We ran DFT-r2SCAN on Sr$_{8}$Ca$_{7}$PdO$_{16}$ [Cmcm] and found that its volume is 15 Å³ per atom.
We ran r2SCAN+rVV10 on Ca$_{2}$CdZnAs$_{2}$S [R3m] and found that its net moment is 0.0 μB per atom.
When Cs$_{16}$Li$_{16}$Co$_{7}$O$_{28}$(BO$_{3}$)F [P1] is calculated with r2SCAN+U (remark: the magnetic order is undecided), the largest atomic moment is 2.95 μB, the magnetisation is 0.05 T and the lead of parallel spins over the best other order is -5 meV per magnetic atom.
We ran DFT-r2SCAN on CsAlSi$_{3}$As$_{4}$ [P2] and found that its calculated band gap is 1.4 eV.
When the Mg$_{3}$In$_{4}$ (21$\bar{3}$4) surface [R$\bar{3}$] is calculated with r2SCAN+rVV10, the work function is 3.9 eV.
When Pt$_{3}$Au [R$\bar{3}$m] is calculated with DFT-r2SCAN (remark: the magnetic order is undecided), the largest atomic moment is 0.22 μB, the magnetisation is 0.06 T, the size of the spin polarisation at Fermi level is 10 % and the lead of parallel spins over the best other order is 0.0 meV per magnetic atom.
When AgAu$_{2}$Al$_{6}$ [P$\bar{3}$m1] is calculated with DFT-r2SCAN, the net moment is 0.0 μB per atom.
We ran DFT-r2SCAN on Ru2Pt [P-3m1] and found that its density is 15.53 g/cm³, its cohesive energy is 6.04 eV/atom and its states at Fermi level is 1.143 per eV per atom.
We ran DFT-r2SCAN on KGe$_{2}$N$_{3}$ [Cmc2$_{1}$] and found that its volume is 13 Å³ per atom.
When the Ba$_{16}$Ru$_{3}$O$_{20}$ (001) surface [Immm] (slab: large) is calculated with learned potential, on a structure that it relaxed and DFT didn't, the adsorption energy of H by a learned potential, on a structure that it relaxed and DFT didn't is -0.25 eV, the adsorption energy of CO by a learned potential, on a structure that it relaxed and DFT didn't is -0.23 eV and the adsorption energy of H less that of CO by a learned potential, on a structure that it relaxed and DFT didn't is -0.02 eV.
When Hf$_{2}$S [P6$_{3}$/mmc] is calculated with DFT-r2SCAN, the energy of formation is -1.2 eV per atom.
We ran DFT-HSE06 on In$_{2}$SnO$_{5}$ [C2/c] and found that its calculated least direct gap is 3.07 eV, its calculated band gap with spin-orbit coupling is 3.00 eV, its density is 6.95 g/cm³ and its energy above competing phases is 37 meV/atom.
When YCu$_{6}$Al$_{6}$ [Immm] is calculated with DFT-r2SCAN, the density is 5.66 g/cm³, the energy above competing phases is 4 meV/atom, the cohesive energy is 4.16 eV/atom and the states at Fermi level is 0.23 per eV per atom.
When CdGeI$_{4}$ [P$\bar{3}$m1] is calculated with G0W0 with spin-orbit coupling, the calculated band gap is 2.9 eV.
When Cs2RbCuWSeS4 [P21/m] is calculated with r2SCAN+rVV10, the calculated band gap is 0.8 eV.
When CuScI$_{4}$ [C2/m] is calculated with r2SCAN+D4, the volume is 34 Å³ per atom.
When the ZrNi$_{4}$Sn (110) surface [F$\bar{4}$3m] is calculated with DFT-r2SCAN, the work function is 4.3 eV.
When Ca$_{2}$Ir$_{2}$In [Immm] is calculated with DFT-r2SCAN, the volume is 22 Å³ per atom.
When Nb$_{4}$Al$_{4}$Si$_{7}$C$_{14}$ [P3m1] is calculated with DFT-r2SCAN, the energy above competing phases is 52 meV/atom.
We ran DFT-HSE06 on Cs$_{2}$TeBrClF$_{4}$ [P2$_{1}$/c] and found that its calculated band gap is 4.6 eV.
We ran the study of doping limits (r2SCAN, against HSE06's band edges) on Zn$_{3}$TeSe$_{2}$ [P3m1] and found that its p-type doping limit above the valence-band top is -0.96 eV and its n-type doping limit below the conduction-band bottom is -0.11 eV.
When CuHgAlSe3 [C2221] is calculated with DFT-HSE06, the calculated band gap is 1.2 eV.
When BiZn$_{8}$InSn$_{2}$O$_{8}$ [Cm] (non-spin-polarized) is calculated with r2SCAN+rVV10, the density is 6.71 g/cm³, the cohesive energy is 3.65 eV/atom and the states at Fermi level is 0.07 per eV per atom.
When the (001) surface of Li2Ru4Ga3 [I4/mmm] is calculated with r2SCAN+rVV10, the work function is 3.0 eV.